* Zn2Hg3SeTe4 [Imm2], (010) facet, 8.9 Å film: r²SCAN+D4 valence band maximum below the vacuum level 5.2 eV